Relaxed structures from a DFT study of these cases:
- an O vacancy with 2 N in place of 2 O beside it near the interface of amorphous HfO2 on amorphous In3GaZn2O8
- an O vacancy near the interface of amorphous HfO2 on amorphous In3GaZn2O8

They can include metastable forms and reference structures, such as a clean host or a free molecule. Learned potentials proposed many of the starting structures, and made any amorphous part.

A periodic cell (Ga10Hf40In30N2O157Zn20, charge +6), relaxed in HSE06:
259
Lattice="11 0 0 0 11 0 0 0 26.6804" pbc="T T T"
In 1.62 9.329 0.294
O 4.198 5.851 0.367
O 5.001 0.053 0.551
Ga 0.735 4.144 0.762
O 3.367 8.348 0.768
O 10.422 5.458 0.926
In 9.555 1.872 0.967
Zn 4.982 1.932 1.075
O 0.305 7.855 1.156
O 6.895 5.348 1.454
Zn 6.816 7.46 1.452
O 7.363 9.686 1.491
O 8.77 7.386 1.65
In 9.546 9.434 1.816
O 0.478 2.669 1.905
In 1.796 1.012 2.006
In 4.756 9.55 1.998
O 0.633 10.268 1.95
O 1.826 5.067 2.066
In 3.578 6.557 2.173
Zn 7.138 0.438 2.271
In 8.777 5.291 2.321
O 3.462 2.231 2.389
Ga 0.635 6.506 2.412
O 9.156 0.448 2.487
Zn 5.834 4.133 2.457
O 6.258 2.262 2.616
O 9.031 3.236 2.766
O 5.297 7.656 2.826
O 3.065 10.491 2.978
Zn 2.926 3.842 3.313
O 2.028 7.366 3.319
O 4.511 5.046 3.504
O 5.745 10.69 3.574
Zn 4.296 0.984 3.72
O 10.428 5.897 3.671
In 1.511 9.283 3.703
In 10.9 3.489 3.912
O 10.216 9.111 3.919
Zn 7.684 2.386 3.973
O 0.609 1.362 4.169
O 7.805 5.613 4.255
In 9.934 0.158 4.478
In 9.182 7.385 4.647
In 5.737 6.518 4.672
O 1.826 3.777 4.948
O 7.997 0.618 4.976
O 7.222 8.017 5.024
In 6.601 9.895 5.302
O 3.562 1.471 5.407
O 9.745 3.675 5.616
O 7.044 3.015 5.725
Ga 8.017 4.6 5.815
O 3.838 6.792 5.837
O 1.867 9.192 5.771
In 1.565 1.529 6.001
In 2.695 5.112 6.305
O 4.682 9.707 6.35
O 6.177 5.352 6.384
O 10.79 0.116 6.461
O 9.903 7.935 6.531
Ga 3.358 8.418 6.492
Ga 4.247 0.453 6.752
In 7.632 1.351 6.945
Zn 0.28 9.226 6.852
Zn 5.471 3.506 6.97
O 7.341 10.305 7.233
O 8.753 5.352 7.407
O 1.049 5.492 7.441
O 5.564 1.51 7.459
In 10.513 4.013 7.557
O 2.755 0.615 7.818
O 0.865 2.399 7.792
O 3.706 4.053 7.864
Ga 9.163 7.07 7.901
O 9.096 2.213 8.083
Zn 6.595 5.926 8.14
O 2.907 8.152 8.381
In 10.521 0.657 8.451
Zn 2.513 2.551 8.835
O 6.495 3.978 8.815
Zn 1.406 6.711 8.817
O 7.588 7.487 8.803
O 0.569 9.667 8.839
In 7.038 9.566 9.09
O 10.493 7.05 9.276
In 2.61 10.188 9.286
Zn 5.452 1.047 9.403
O 10.104 4.184 9.68
O 9.049 9.961 9.65
O 4.808 10.153 9.667
O 7.292 1.081 9.824
In 8.126 3.182 9.754
In 4.723 4.27 9.843
O 5.372 6.271 9.813
O 4.168 2.303 9.97
Ga 10.37 8.786 10.118
In 3.927 7.6 10.155
O 10.573 0.97 10.468
Ga 9.846 5.789 10.687
O 2.126 6.562 10.692
O 1.842 3.084 10.829
O 2.393 0.229 11.001
O 8.05 5.146 11.118
In 7.064 6.997 11.148
O 6.598 9.036 11.128
In 8.62 0.415 11.225
O 9.182 7.507 11.299
In 10.852 2.826 11.37
O 8.732 2.574 11.716
O 3.557 8.828 11.72
O 0.299 9.136 11.749
Ga 5.085 9.993 11.704
Zn 0.724 0.068 11.873
In 3.459 1.796 11.861
In 2.026 4.832 11.93
O 4.13 4.255 11.96
O 10.808 4.961 12.122
O 5.396 0.793 12.282
In 1.8 7.967 12.642
Zn 8.721 4.272 12.721
O 5.716 6.72 12.739
O 8.944 10.394 12.939
O 0.045 1.455 13.113
In 9.585 8.424 13.109
N 6.454 3.777 13.225
Ga 4.534 5.49 13.29
N 6.598 2.722 13.451
O 2.81 6.294 13.478
O 2.869 1.006 13.7
O 1.486 3.788 13.738
O 5.245 9.807 13.728
O 0.095 7.1 13.755
Zn 6.07 8.053 14.112
O 7.969 7.861 14.186
Zn 3.357 10.197 14.347
Zn 9.748 0.417 14.385
Hf 6.116 0.561 14.352
O 9.273 4.443 14.472
Hf 0.187 5.212 14.515
O 2.234 8.621 14.646
Hf 1.329 1.944 14.691
O 4.496 5.138 15.106
O 7.957 0.62 15.168
O 0.391 0.082 15.428
O 5.146 2.039 15.448
Zn 8.436 6.784 15.604
Hf 3.084 6.977 15.558
O 4.881 7.899 15.717
O 0.1 3.124 15.888
O 1.588 5.617 16.067
Hf 5.766 3.985 16.215
O 7.057 5.477 16.224
O 5.791 10.751 16.214
O 2.639 2.349 16.253
O 7.482 2.873 16.314
O 10.055 5.944 16.257
O 3.002 10.576 16.262
Hf 9.228 3.942 16.567
Hf 1.19 9.725 16.732
Hf 4.127 1.019 16.985
O 7.497 7.864 17.122
Hf 7.677 0.983 17.213
O 2.305 7.866 17.279
Hf 5.686 8.95 17.26
O 10.634 8.339 17.378
O 9.29 10.741 17.646
Hf 1.614 3.397 17.696
Hf 0.524 6.456 17.765
O 10.833 4.327 17.924
O 9.186 2.18 18.104
O 5.469 4.434 18.124
Hf 6.944 6.14 18.244
O 5.88 1.419 18.27
O 8.38 4.736 18.265
Hf 8.901 8.859 18.414
O 1.188 10.708 18.436
O 5.184 7.41 18.497
O 4.362 10.026 18.486
O 7.07 10.027 18.531
O 3.337 2.15 18.607
O 2.009 5.142 18.758
O 0.828 2.126 19.025
Hf 10.366 0.643 19.202
O 8.118 7.244 19.516
Hf 3.494 8.24 19.534
Hf 5.102 2.984 19.616
Hf 9.778 3.765 19.588
O 10.53 6.106 19.596
O 1.438 7.801 19.799
O 9.921 9.562 19.984
Hf 2.379 0.844 20.067
Hf 5.795 10.716 20.063
O 6.795 2.812 20.496
O 4.46 1.176 20.671
O 9.702 1.979 20.659
Hf 1.392 5.824 20.683
O 3.532 6.619 20.698
O 2.611 9.868 20.747
O 8.5 4.703 20.776
O 4.937 9.108 20.919
O 0.539 0.297 20.958
O 0.275 4.056 21.044
O 4.279 3.867 21.192
Hf 9.164 6.509 21.213
Hf 0.611 9.18 21.237
O 7.219 10.772 21.373
O 2.199 2.053 21.688
O 0.001 7.093 21.943
Hf 0.182 2.197 22.121
O 7.924 7.763 22.148
Hf 7.361 3.71 22.166
O 6.259 5.408 22.41
Hf 4.237 5.66 22.388
O 2.105 5.705 22.561
Hf 4.039 2.267 22.73
Hf 3.782 9.272 22.683
Hf 8.103 9.676 22.707
O 1.865 8.671 22.838
O 10.117 9.527 22.792
O 4.121 0.167 23.131
O 8.685 5.444 23.124
O 6.089 2.467 23.264
O 8.83 2.714 23.27
O 4.695 7.525 23.313
O 0.507 0.758 23.727
O 3.913 4.127 23.679
O 0.358 3.321 23.818
Hf 7.13 6.743 23.872
Hf 1.217 6.969 23.862
O 8.539 0.031 24.277
O 7.171 8.792 24.294
O 3.116 1.914 24.592
Hf 9.655 4.269 24.561
Hf 7.44 1.781 24.713
Hf 10.421 10.325 24.724
O 10.802 5.999 24.917
O 3.634 9.314 24.879
O 6.043 0.299 24.959
O 5.612 5.898 25.019
O 2.719 6.391 25.024
Hf 4.04 0.216 25.317
Hf 1.084 1.974 25.289
O 0.499 8.583 25.263
O 7.929 3.616 25.449
O 8.268 6.402 25.542
Hf 3.752 4.417 25.658
Hf 4.356 7.49 25.664
Hf 7.188 9.974 26.119
O 10.773 0.631 26.216
O 10.486 3.184 26.2
O 9.205 9.228 26.24
O 2.055 3.598 26.293
Zn 6.67 4.789 26.307
O 5.188 3.262 26.414
Hf 9.918 7.188 26.391
O 2.301 0.385 26.547
O 5.947 8.364 26.581
O 7.842 1.057 26.668

A periodic cell (Ga10Hf40In30N2O157Zn20, charge +5, net moment 1 μB), relaxed in HSE06:
259
Lattice="11 0 0 0 11 0 0 0 26.6804" pbc="T T T"
In 1.622 9.333 0.288
O 4.199 5.854 0.356
O 4.997 0.064 0.55
Ga 0.738 4.147 0.761
O 3.369 8.351 0.76
O 10.427 5.465 0.927
In 9.558 1.877 0.968
Zn 4.986 1.941 1.076
O 0.306 7.862 1.154
Zn 6.819 7.466 1.444
O 6.902 5.354 1.451
O 7.365 9.692 1.485
O 8.771 7.393 1.64
In 9.546 9.438 1.817
O 0.483 2.672 1.907
O 0.635 10.273 1.946
In 1.801 1.016 2.001
In 4.76 9.555 1.991
O 1.831 5.074 2.062
In 3.582 6.562 2.163
Zn 7.142 0.445 2.267
In 8.782 5.301 2.326
O 3.467 2.235 2.391
Ga 0.638 6.512 2.409
O 9.159 0.453 2.491
Zn 5.843 4.142 2.458
O 6.271 2.273 2.61
O 9.037 3.243 2.769
O 5.299 7.661 2.817
O 3.066 10.493 2.973
Zn 2.932 3.848 3.315
O 2.032 7.375 3.309
O 4.516 5.054 3.497
O 5.749 10.699 3.566
Zn 4.292 0.981 3.726
O 10.429 5.914 3.672
In 1.508 9.289 3.701
In 10.907 3.489 3.921
O 10.214 9.119 3.92
Zn 7.687 2.394 3.982
O 0.613 1.364 4.178
O 7.807 5.619 4.256
In 9.933 0.165 4.49
In 5.738 6.528 4.673
In 9.186 7.392 4.662
O 1.831 3.792 4.941
O 7.997 0.63 4.984
O 7.224 8.031 5.003
In 6.602 9.907 5.303
O 3.565 1.478 5.409
O 9.749 3.69 5.617
O 7.045 3.021 5.733
Ga 8.017 4.608 5.821
O 3.837 6.804 5.822
O 1.858 9.199 5.765
In 1.568 1.519 6.016
In 2.7 5.119 6.311
O 4.677 9.719 6.329
O 6.18 5.365 6.385
O 10.784 0.126 6.473
O 9.904 7.942 6.542
Ga 3.354 8.428 6.487
Ga 4.249 0.461 6.762
Zn 0.281 9.236 6.868
In 7.629 1.355 6.967
Zn 5.469 3.513 6.982
O 7.344 10.306 7.23
O 8.755 5.363 7.407
O 1.043 5.51 7.426
O 5.562 1.516 7.468
In 10.515 4.027 7.568
O 2.741 0.609 7.804
O 0.872 2.416 7.791
O 3.71 4.071 7.866
Ga 9.175 7.075 7.923
O 9.105 2.233 8.077
Zn 6.601 5.937 8.146
O 2.904 8.16 8.362
In 10.526 0.674 8.471
O 6.503 3.981 8.809
Zn 1.401 6.697 8.83
O 7.591 7.502 8.798
O 0.568 9.683 8.843
Zn 2.492 2.57 8.867
In 7.048 9.583 9.101
O 10.497 7.06 9.293
In 2.611 10.193 9.289
Zn 5.45 1.051 9.431
O 4.805 10.148 9.636
In 8.148 3.211 9.748
O 10.114 4.216 9.688
O 9.056 9.979 9.667
O 7.302 1.07 9.788
O 5.381 6.266 9.816
In 4.744 4.266 9.862
O 4.156 2.311 9.954
In 3.942 7.611 10.124
Ga 10.369 8.793 10.127
O 10.578 1.016 10.478
Ga 9.845 5.785 10.749
O 2.163 6.553 10.664
O 1.835 3.086 10.842
O 2.394 0.248 10.992
O 8.046 5.156 11.12
O 6.566 9.016 11.117
In 8.622 0.463 11.234
In 7.063 6.996 11.166
O 9.178 7.516 11.309
In 10.837 2.876 11.441
O 8.739 2.601 11.686
O 3.546 8.828 11.691
O 0.309 9.145 11.745
Ga 5.065 9.989 11.701
Zn 0.724 0.086 11.862
In 3.469 1.808 11.87
In 2.069 4.835 11.929
O 4.164 4.214 11.983
O 10.886 5.005 12.128
O 5.358 0.776 12.229
In 1.806 7.957 12.633
Zn 8.37 4.208 12.802
O 5.743 6.677 12.773
O 8.937 10.407 12.928
O 0.024 1.445 13.123
In 9.59 8.448 13.11
Ga 4.585 5.424 13.329
O 2.838 6.28 13.446
N 6.661 2.57 13.508
O 2.865 0.998 13.704
N 6.53 3.709 13.687
O 1.486 3.761 13.735
O 5.242 9.82 13.714
O 0.09 7.12 13.754
Zn 6.06 8.067 14.104
O 7.964 7.888 14.177
Hf 6.108 0.601 14.342
Zn 3.362 10.189 14.347
Zn 9.729 0.417 14.393
O 9.301 4.385 14.428
Hf 0.161 5.203 14.45
O 2.243 8.611 14.623
Hf 1.321 1.926 14.692
O 7.949 0.594 15.187
O 4.426 5.196 15.165
O 0.381 0.049 15.421
O 5.106 2.024 15.523
Hf 3.08 6.951 15.539
Zn 8.437 6.801 15.582
O 4.872 7.913 15.708
O 0.089 3.083 15.907
O 1.565 5.605 16.032
Hf 5.778 3.967 16.099
O 7.103 5.455 16.192
O 10.041 5.932 16.221
O 5.801 10.757 16.238
O 2.605 2.296 16.27
O 3.003 10.546 16.266
O 7.489 2.842 16.363
Hf 9.222 3.934 16.542
Hf 1.188 9.709 16.727
Hf 4.12 0.989 17.011
O 7.491 7.854 17.106
Hf 7.665 0.96 17.218
Hf 5.686 8.942 17.247
O 2.28 7.842 17.264
O 10.621 8.324 17.368
Hf 1.595 3.38 17.68
Hf 0.513 6.44 17.716
O 9.284 10.721 17.655
O 10.818 4.326 17.91
O 9.193 2.155 18.129
O 5.485 4.398 18.058
Hf 6.932 6.101 18.197
O 5.879 1.365 18.333
O 8.379 4.719 18.266
Hf 8.891 8.835 18.415
O 1.183 10.699 18.436
O 5.175 7.397 18.483
O 4.355 10.016 18.49
O 7.07 9.993 18.548
O 3.335 2.149 18.617
O 1.996 5.137 18.738
O 0.82 2.123 19.028
Hf 10.361 0.63 19.199
O 8.1 7.214 19.499
Hf 3.509 8.238 19.532
Hf 5.11 2.992 19.582
Hf 9.772 3.741 19.572
O 10.538 6.126 19.579
O 1.458 7.815 19.819
O 9.915 9.538 19.991
Hf 2.379 0.848 20.07
Hf 5.796 10.725 20.052
O 6.796 2.837 20.487
O 4.459 1.183 20.682
O 9.699 1.968 20.67
Hf 1.391 5.824 20.654
O 3.542 6.6 20.677
O 8.528 4.692 20.786
O 2.618 9.879 20.759
O 4.937 9.104 20.918
O 0.538 0.295 20.959
O 0.279 4.053 21.029
O 4.286 3.864 21.178
Hf 9.166 6.511 21.182
Hf 0.616 9.179 21.233
O 7.214 10.779 21.375
O 2.198 2.056 21.69
O 10.995 7.094 21.94
Hf 0.182 2.203 22.111
O 7.931 7.764 22.138
Hf 7.362 3.717 22.159
O 6.261 5.414 22.4
Hf 4.236 5.658 22.366
O 2.105 5.708 22.542
Hf 4.045 2.268 22.712
Hf 3.782 9.279 22.674
Hf 8.106 9.677 22.697
O 1.866 8.672 22.841
O 10.119 9.53 22.796
O 4.125 0.172 23.133
O 8.681 5.444 23.126
O 6.092 2.472 23.264
O 8.826 2.716 23.275
O 4.687 7.524 23.307
O 0.508 0.762 23.726
O 3.914 4.13 23.666
O 0.354 3.326 23.816
Hf 1.216 6.965 23.843
Hf 7.136 6.744 23.86
O 8.537 0.032 24.276
O 7.173 8.794 24.285
O 3.117 1.921 24.587
Hf 9.652 4.275 24.558
Hf 7.441 1.788 24.71
Hf 10.422 10.329 24.719
O 10.804 6.001 24.915
O 3.636 9.321 24.878
O 6.045 0.303 24.959
O 5.619 5.902 25.012
O 2.719 6.391 25.014
Hf 4.042 0.224 25.312
Hf 1.084 1.98 25.282
O 0.498 8.585 25.261
O 7.933 3.618 25.458
O 8.271 6.409 25.538
Hf 3.752 4.419 25.644
Hf 4.357 7.492 25.65
Hf 7.192 9.977 26.111
O 10.774 0.638 26.214
O 10.49 3.19 26.202
O 9.207 9.233 26.237
O 2.058 3.603 26.29
Zn 6.67 4.796 26.304
O 5.188 3.267 26.408
Hf 9.922 7.194 26.385
O 2.302 0.39 26.544
O 5.947 8.37 26.574
O 7.845 1.06 26.668

A periodic cell (Ga10Hf40In30O160Zn20), relaxed in r2SCAN:
260
Lattice="11 0 0 0 11 0 0 0 26.6804" pbc="T T T"
O 4.317 5.75 0.327
In 1.694 9.26 0.264
O 5.035 0.02 0.512
Ga 0.809 4.093 0.743
O 3.445 8.271 0.723
O 10.478 5.403 0.912
In 9.595 1.845 0.953
Zn 5.037 1.886 1.082
O 0.372 7.796 1.127
O 6.974 5.308 1.428
Zn 6.872 7.397 1.422
O 7.384 9.667 1.478
O 8.82 7.35 1.581
In 9.58 9.398 1.793
O 0.552 2.622 1.913
O 0.667 10.224 1.901
In 1.849 0.964 1.985
O 1.911 5.062 1.981
In 4.833 9.517 1.957
In 3.627 6.516 2.108
Zn 7.187 0.429 2.277
In 8.852 5.273 2.341
O 3.539 2.17 2.416
Ga 0.7 6.465 2.406
O 9.2 0.416 2.479
O 6.395 2.284 2.509
Zn 5.895 4.128 2.46
O 9.11 3.207 2.763
O 5.354 7.618 2.758
O 3.096 10.42 2.93
Zn 2.995 3.809 3.294
O 2.083 7.35 3.293
O 4.567 5.03 3.468
O 5.752 10.72 3.539
O 10.475 5.93 3.667
In 1.502 9.26 3.703
Zn 4.21 0.868 3.829
O 10.229 9.096 3.888
Zn 7.716 2.447 3.971
In 10.96 3.395 3.985
O 7.854 5.631 4.239
O 0.656 1.285 4.258
In 9.911 0.135 4.515
In 5.736 6.592 4.663
In 9.205 7.384 4.673
O 1.824 3.953 4.79
O 7.972 0.703 4.946
O 7.249 8.109 4.873
In 6.604 9.957 5.321
O 3.461 1.36 5.481
O 9.754 3.666 5.64
O 7.012 3.109 5.68
O 3.803 6.926 5.672
O 1.813 9.312 5.758
Ga 8.049 4.663 5.858
In 1.503 1.179 6.226
In 2.575 5.279 6.214
O 4.708 9.725 6.328
O 6.279 5.525 6.367
O 10.625 0.054 6.517
Ga 3.32 8.482 6.523
O 9.864 7.951 6.555
Ga 4.22 0.429 6.896
Zn 5.459 3.605 6.872
In 7.591 1.443 6.964
Zn 0.285 9.185 6.977
O 7.424 10.367 7.207
O 5.528 1.587 7.413
O 8.784 5.328 7.449
O 3.785 4.25 7.502
O 0.976 5.548 7.463
In 10.541 3.993 7.666
O 2.693 0.317 7.892
O 0.818 2.275 7.919
Ga 9.11 7.067 7.941
O 9.043 2.34 8.085
Zn 6.325 6.079 8.176
O 2.809 8.107 8.261
In 10.28 0.592 8.562
O 6.298 4.096 8.802
O 7.501 7.57 8.75
O 0.463 9.774 8.857
Zn 1.435 6.737 8.964
In 6.991 9.69 9.097
O 10.382 7.034 9.284
Zn 5.379 1.322 9.422
Zn 2.098 1.953 9.35
In 2.604 9.812 9.514
In 4.276 4.476 9.557
O 4.935 10.39 9.593
O 7.249 1.21 9.703
O 9.02 10.04 9.731
In 7.981 3.369 9.753
O 10.012 4.254 9.797
O 5.236 6.445 9.824
O 3.951 2.456 9.884
O 2.61 5.66 10.23
Ga 10.48 8.809 10.254
O 10.399 1.214 10.518
O 2.28 0.468 10.734
O 1.309 8.032 10.704
Ga 9.769 5.919 10.778
In 6.975 7.076 11.003
In 3.719 7.214 11.098
O 1.62 2.975 11.189
O 7.972 5.271 11.166
O 6.615 9.107 11.171
In 8.497 0.574 11.251
O 9.134 7.672 11.332
In 10.572 3.045 11.59
O 3.511 9.172 11.604
Ga 5.117 10.143 11.567
Zn 0.733 0.399 11.847
O 8.46 2.703 11.768
In 3.527 1.934 11.93
O 4.025 4.091 12.086
In 1.997 4.805 12.108
O 10.775 9.705 12.074
O 5.402 0.905 12.23
O 10.837 5.254 12.179
O 5.356 6.782 12.538
In 1.318 8.364 12.786
Zn 8.022 4.227 12.903
O 8.043 10.713 13.048
In 9.101 8.808 13.101
O 10.785 1.521 13.154
O 2.549 6.605 13.193
Ga 4.952 5.12 13.259
O 2.576 1.008 13.568
O 5.18 9.87 13.679
O 6.368 4.115 13.796
O 10.683 7.522 13.877
O 1.197 3.943 13.96
Zn 5.838 8.06 13.986
O 7.691 7.708 14.065
Hf 6.331 0.439 14.219
Zn 3.351 10.383 14.335
O 9.171 4.61 14.412
Hf 10.947 5.608 14.381
Zn 9.745 0.731 14.676
Hf 1.15 2.046 14.69
O 2.212 8.786 14.678
O 4.284 5.312 14.998
O 5.169 1.948 15.091
Hf 3.109 7.005 15.348
O 8.046 0.46 15.402
O 0.449 10.956 15.38
Zn 8.258 6.729 15.567
O 10.399 2.439 15.667
O 4.868 7.992 15.675
Hf 5.786 3.916 15.77
O 1.459 5.93 15.84
O 2.43 2.395 16.228
O 5.824 10.782 16.181
O 9.971 5.973 16.259
O 3.084 10.739 16.289
O 7.451 2.827 16.381
Hf 9.226 3.881 16.43
O 6.914 5.473 16.382
Hf 1.334 9.755 16.667
Hf 4.31 1.224 16.847
O 7.615 7.965 17.045
Hf 5.785 8.955 17.203
Hf 7.76 0.94 17.325
O 4.624 3.428 17.346
O 2.48 7.847 17.292
O 10.775 8.31 17.375
O 0.111 4.131 17.593
Hf 0.62 6.439 17.662
O 9.454 10.706 17.662
Hf 1.994 3.336 17.913
O 8.596 4.669 18.216
O 5.914 1.295 18.317
O 9.212 2.1 18.251
Hf 7.047 6.041 18.349
Hf 9.015 8.829 18.334
O 5.279 7.408 18.429
O 4.463 9.922 18.527
O 7.199 10.048 18.525
O 1.263 10.689 18.473
O 3.333 1.898 18.676
O 2.16 5.203 18.721
O 0.865 2.155 19.124
Hf 10.457 0.583 19.231
O 5.949 4.836 19.349
Hf 5.209 3.018 19.441
Hf 10.022 3.698 19.433
Hf 3.568 8.167 19.357
O 10.65 5.89 19.506
O 8.317 7.21 19.49
O 1.453 7.736 19.738
O 9.983 9.504 19.999
Hf 5.878 10.722 20.041
Hf 2.474 0.686 20.088
O 6.798 2.455 20.504
Hf 1.498 5.797 20.642
O 4.49 1.057 20.728
O 9.797 1.96 20.709
O 8.688 4.519 20.735
O 3.594 6.604 20.657
O 2.693 9.72 20.731
O 5.066 9.062 20.916
O 0.61 0.199 21.007
O 0.46 4.009 21.039
O 4.25 3.707 21.134
Hf 9.267 6.366 21.14
Hf 0.675 9.09 21.193
O 7.312 10.685 21.39
O 2.27 1.939 21.715
O 0.072 6.997 21.885
Hf 7.463 3.495 21.994
Hf 0.288 2.16 22.082
O 8.002 7.631 22.093
Hf 4.37 5.509 22.209
O 6.383 5.215 22.382
O 2.232 5.651 22.537
Hf 4.12 2.164 22.648
Hf 3.882 9.146 22.587
Hf 8.18 9.544 22.667
O 1.936 8.577 22.822
O 10.195 9.416 22.798
O 4.163 0.045 23.113
O 8.831 5.384 23.086
O 6.16 2.373 23.253
O 8.871 2.624 23.278
O 4.776 7.378 23.275
O 4.008 4.069 23.62
O 0.576 0.685 23.726
O 0.41 3.264 23.815
Hf 7.231 6.602 23.802
Hf 1.323 6.881 23.827
O 7.244 8.663 24.267
O 8.588 10.934 24.256
Hf 9.699 4.217 24.541
O 3.186 1.851 24.557
Hf 7.495 1.719 24.68
Hf 10.48 10.262 24.693
O 6.104 0.201 24.922
O 10.904 5.92 24.907
O 3.719 9.21 24.857
O 5.731 5.801 24.999
O 2.775 6.315 25.053
O 0.556 8.515 25.241
Hf 4.097 0.132 25.259
Hf 1.147 1.906 25.27
O 8.021 3.521 25.495
O 8.373 6.281 25.496
Hf 3.838 4.322 25.593
Hf 4.459 7.391 25.59
Hf 7.252 9.904 26.079
O 10.814 0.581 26.204
O 10.575 3.136 26.199
O 9.259 9.162 26.22
O 5.271 3.152 26.346
O 2.146 3.52 26.284
Zn 6.735 4.697 26.304
Hf 10 7.123 26.355
O 2.355 0.322 26.507
O 7.899 0.975 26.643
O 6.013 8.301 26.56
